Computed values

Crystal & Space group & Case & Method & Remark & Result \\
\hline
GaN & - & defect pair of a Sc-for-Ga substitution and an interstitial F atom ($\mathrm{Sc_{Ga}}$–$\mathrm{F_{i}}$), charge 0, spin 1/2, about Cs symmetry, nucleus: Ga with 4 N at 1.95 to 1.96 Å, 2.7 Å from the atom with the most spin & r2SCAN on HSE06 geometries & this charge is never the stable one & ⁶⁹Ga nuclear quadrupole coupling eQV_zz/h 4.32 MHz; Voronoi atomic spin population ρ -0.002 electrons \\
dissociation of adsorbed Ta(CH$_{3}$)$_{3}$Cl$_{2}$ into adsorbed Ta(CH$_{3}$)$_{3}$Cl and Cl on the Ta-covered, Si-terminated TaSi$_{2}$(10$\bar{1}$2) surface (17.7 Ta nm⁻²) & - & cell cross-section 1.53 nm^2 & r2SCAN+rVV10//rev-vdW-DF2 & the same calculation in rev-vdW-DF2 missed its lab check on clean surfaces' barriers; the surface itself rearranges; it may split as it lands; the layer has a lower arrangement that the search missed; the barrier may be far too high, as the path may not begin at the reactant's lowest pose & activation energy (E$_{a}$) relative to the adsorbed reactant state 0.32 eV \\
HCOOH* → HCOO* + H* on acac-precovered Mo(321) (1.8 acac/nm²) & - & 1.67 nm² cell, acac: acetylacetonate & harmonic transition-state theory on rev-vdW-DF2 & this method missed its lab check on clean surfaces' barriers; the layer has a lower arrangement that the search missed & log10 of the forward rate constant in s⁻¹ at 200 °C 9.8; log10 of the forward rate constant in s⁻¹ at 300 °C 10.3; log10 of the forward rate constant in s⁻¹ at 400 °C 10.7; log10 k$_{b}$ (s⁻¹ per site, unit coverages) at 300 °C -4.3 \\
orthorhombic HfO$_{2}$ & Pca2$_{1}$ & Mg-for-Hf substitution ($\mathrm{Mg_{Hf}}$), spin magnetic moments of 0 and 1 μB in charge states 0 and -1, respectively & HISS & one charge is never the lowest (negative U); from an extrapolated curve; such values missed their lab check & lattice relaxation energy in charge state 0, starting from the relaxed structure of charge state -1 3.80 eV \\
Si on Ga's site with added H near the interface of amorphous SiO2 on β-Ga2O3(-201) & - & site 2.5 Å deep in the β-Ga$_{2}$O$_{3}$ layer from interface 1 & r²SCAN & one site in one model; its depth differs with its charge; not checked against measurements & passivation reaction energy (negative if exothermic) exchanging atoms with H2 molecules (Fermi level at mid-gap of β-Ga2O3) -0.91 eV \\
α-quartz SiO2 & P3221 & vacancy of O next to interstitial H, net spin 0 μB at charge +1 and 1 μB at charge 0 & r²SCAN & one charge is never the lowest (negative U); one vibration describes it poorly; such values missed their lab check & mean number of phonons emitted (Huang–Rhys factor) on relaxing in charge state +1 from the charge 0 geometry 79; effective phonon energy at charge +1, +1/0 configuration coordinate 32 meV; effective phonon energy at charge 0, +1/0 configuration coordinate 18 meV; luminescence band width at 0 K for capture of a hole by the defect with charge 0 0.54 eV \\
the product complex of the gas-phase ligand exchange RuO(CH3)2F2 + Al(CH3)3 → RuO(CH3)3F + Al(CH3)2F & - & singlet & PW6B95-D3(BJ)//ωB97X-D3(BJ) & not checked against measurements & enthalpy relative to the separated reactants at 298 K -280.7 kJ mol⁻¹ \\
β-Si$_{3}$N$_{4}$(10$\bar{1}$0) surface with 4.5 NH$_{2}$ groups and 4.5 NH groups per nm² & - & etch step (*N)2SiF2 + HF(g) → (*N)SiF3 + *NH (HF breaking the Si-N back bond; once the site has reacted with 1 HF), supercell cross-section 1.32 nm² & transition-state theory on HSE06-D3(BJ)//r2SCAN+rVV10 with a ωB97M-V cluster correction & r2SCAN+rVV10 missed its lab check on barriers & log10 of the forward rate per vacant site (s⁻¹) from the gas at a reactant partial pressure of 1 Torr and 250 °C -8.5; log10 of the forward rate per vacant site (s⁻¹) from the gas at a reactant partial pressure of 1 Torr and 600 °C -4.1; log10 of the elementary-step rate constant in s⁻¹ from the adsorbed state at T = 25 °C -20.0; log10 of the elementary-step rate constant in s⁻¹ from the adsorbed state at T = 250 °C -6.2; log10 of the elementary-step rate constant in s⁻¹ from the adsorbed state at T = 600 °C 1.1 \\
borosilicate glass with an atomic ratio B:Si = 4:15 (modeled as Si$_{30}$B$_{8}$O$_{72}$) & - & reaction Si-O + H2 → Si-H + H-O of one molecule with one Si-O bond, averaged over 3 representative bonds & r2SCAN on r2SCAN+rVV10 geometries & barely checked against measurements; the glass is a bond-switching model; probably about 0.2 eV too low, to judge by coupled cluster on molecules & transition state energy E$_{TS}$ (referenced to the free gas and pristine glass) 2.75 eV; E$_{a}$ (from the molecule's lowest state next to the bond) 2.70 eV \\
interstitial H near the interface of amorphous La2O3 on amorphous HfO2 & - & 1.2 Å into the amorphous La2O3 from interface 1, bonded to 1 O at charge +1, bonded to 3 La at charge -1 & TASK & one site in one model; shallow levels aren't counted; includes a wider rearrangement of the stack & equilibrium trap charge state with E$_{F}$ at E$_{v}$ of a-La$_{2}$O$_{3}$ 1 e; defect charge state with the Fermi level at the conduction band edge of amorphous La$_{2}$O$_{3}$ -1 e \\
trigonal Al$_{3}$Ni$_{2}$ & P$\bar{3}$m1 & anti-site disordering, chemical long-range order 0.50 on a scale from 0 for random to 1 for ordered & PBEsol & the lattice partly rebuilt itself on relaxing; not fully relaxed & DOS at E$_{F}$ 0.37 states/(eV atom); excess energy per atom over the defect-free crystal 0.217 eV/atom \\
gaseous GaCl2(iPr-amd) & - & name: dichloro(N,N'-diisopropylacetamidinato)gallium & r2SCAN-D4//ωB97X-D3(BJ) & not checked against measurements & vertical ionization energy 8.04 eV; adiabatic ionisation potential (AIP) 7.73 eV; adiabatic electron affinity (EA_a) 0.41 eV; vertical detachment energy (VDE) of the anion 2.18 eV \\
reaction CoCp(CO)2* → Co(cyclo[CCHCHCHCH])(CO)2* + H* on Co/Si-terminated CoSi(100) precovered with 20.5 Co per nm² & - & cell cross-section 1.56 nm^2 & harmonic transition-state theory on rev-vdW-DF2 & this method missed its lab check on clean surfaces' barriers; may be too fast, as any rise to the separated fragments isn't counted & log10 of the reaction probability per incident gas molecule at 300 °C 0.0 \\
AlN & - & defect pair of a Li-for-Al substitution and a Si-for-Al substitution ($\mathrm{Li_{Al}}$–$\mathrm{Si_{Al}}$), energetically preferred configuration in each charge state & HSE06 & the spin is unsure; not checked against measurements & relaxation volume for q = +1, E$_{F}$ at the VBM 0.9 Å3; relaxation volume for q = +1, E$_{F}$ at the CBM 7.9 Å3; dE_f/dε_∥ ((001) biaxial strain, tension positive, charge state +1, E$_{F}$ = E$_{VBM}$) 50 meV/%; strain derivative of the defect formation energy for uniaxial stress along [100] (tensile strain positive), charge state +1, E$_{F}$ at the VBM, minimum over defect orientations 6 meV/%; upper limit over orientations of the formation energy vs. tensile strain slope, uniaxial stress along [100], charge +1, Fermi energy at the valence band edge 41 meV/% \\
an O vacancy with added NH near the interface of orthorhombic Hf0.5Zr0.5O2(100) on amorphous SiO2 & - & 0.3 Å into the orthorhombic Hf0.5Zr0.5O2 from interface 1 & HSE06 & one site in one model; a metastable level; this method missed its lab check & ε(+1/0) − E$_{VBM}$ (orthorhombic Hf$_{0.5}$Zr$_{0.5}$O$_{2}$) 1.11 eV \\
bare W(110) & - & C atom (bonded to 3 H and Pt; one of 2 alike) of intact adsorbed Pt(MeCp)Me3, coverage 0.88 per nm² & r2SCAN on r2SCAN+rVV10 geometries & partly dissociated, with a bond stretched by over 18%; at best metastable, as a reacted form is lower & ground-state partial charge on C from Bader analysis -0.11 e; Bader atomic charge q(C) in the core-hole final state, hole charge counted -1.07 e; adsorbate's uptake of Bader electrons in response to core ionisation (overstates the charge transfer) 0.85; initial-state C 1s CLS range over like atoms (max − min) 0.10 eV \\
otherwise clean Ge(001)-2×1 under +1.5% in-plane strain & - & reaction GeH3* → GeH2* + H* (decomposition of an adsorbed fragment; the group's H moves to a surface Ge atom that is two bonds from its site, and its Ge atom bonds to a surface Ge atom that is two bonds from its site) at the two atoms of one dimer (Ge-GeH3 and Ge-H), periodic surface cell, 2.64 nm² & r2SCAN+rVV10 & a state with two lone dangling bonds may have a lower, spin-polarized form & H-Ge bond length of the newly formed bond in the product 1.54 angstrom; Ge-Ge bond length of the newly formed bond in the product 2.53 angstrom \\
amorphous In-Ga-Zn oxide (In:Ga:Zn = 10:1:1) & - & O atom (bonded to 3 In; to 4 In without the defect; 1.80 Å from the defect) at interstitial H (charge -1; as a hydroxyl; nearest metals In at 2.6 Å, In at 2.6 Å, In at 2.8 Å, In at 2.9 Å and Zn at 2.9 Å) & r²SCAN & not checked against measurements; a learned potential made the glass; metals trap two of the electrons, and in HSE06 such forms are almost never as stable as charge +1; includes a lasting rearrangement of the glass; without the cell's charged background, about 0.2 eV higher per unit of positive charge; with the core hole its sign may differ & initial-state ΔBE(O 1s) vs. the O mean in the defect-free film -0.20 eV; initial-state chemical shift of the O 1s XPS binding energy from the same atom's defect-free value -0.41 eV \\
bare Ru(0001) surface & - & band of the rock of CH3 bonded to N (the highest in wavenumber of 3 such; one mode per cell) at the reacting site before the step NMe2* → MeN=CH2* + H* (earlier: NMe2 is adsorbed alone), supercell cross-section 1.0 nm² & r2SCAN+rVV10 & such values missed their lab check in r2SCAN+rVV10 & harmonic frequency ω 1207 cm-1; ω$_{harm}$ (D in place of H) 1057 cm-1 \\
the reaction CHCHCHCHC* → CHCHCHC* + CH* on Si-terminated HfSi(210) (axes b < c < a) & - & - & r2SCAN+rVV10//rev-vdW-DF2 & not checked against measurements & reaction energy relative to isolated adsorbed species, without coadsorbate interactions 0.07 eV \\
cubic Sc2O3 & Ia-3 & In migration by the interstitial mechanism, path: the lowest for long-range travel, charge +1 & HSE06 & a rival form or path lies close; not checked against measurements & activation volume for migration (positive when the barrier increases with pressure) 9.2 Å3; strain derivative of the migration barrier for biaxial strain in the (001) plane (tensile positive), minimum over orientations -126 meV/%; strain derivative of the migration barrier for biaxial strain in the (001) plane (tensile positive), maximum over orientations -109 meV/%; min. dE_m/dε over orientations (uniaxial stress ∥ [110], tensile ε > 0) -91 meV/%; upper limit over orientations of the slope of hopping barrier versus tensile strain, uniaxial loading along [110] -5 meV/% \\
V_Si near the SiO$_{2}$/4H-SiC(11$\bar{2}$0) interface & - & in 4H-SiC, 2.3 Å from interface 1, site coordinated by 4 C & r²SCAN & one site in one model; the defect moves or rebonds away from this site; its rebonding leaves an atom further out short of a bond; a broken-symmetry spin state; the same calculation in HSE06 missed its lab check & E$_{t}$ − E$_{v}$ (+1/0), 4H-SiC 1.49 eV \\
clean rutile TiO$_{2}$(110) & - & ordered monolayer of C6H6O (R-OH → RO* + H*, R = phenyl, H* on a surface anion), Γ = 2.61 molecules nm⁻², 1/cell & optB88-vdW on rev-vdW-DF2 geometries & not checked against measurements; sensitive to the slab's thickness & reaction energy per molecule relative to the uncoated surface and gas-phase molecules (negative = favorable) -1.68 eV \\
In-Ga-O in the amorphous phase (In:Ga at. ratio 2:1) & - & Ga atom (bonded to 4 O at 1.83 to 1.89 Å) (the lower in coupling of 2 such), pristine, quenched model 3 & r²SCAN & such values missed their lab check; a learned potential made the glass & C_Q (e²qQ/h) of ⁷¹Ga -16.0 MHz; electric field gradient asymmetry parameter 0.45 \\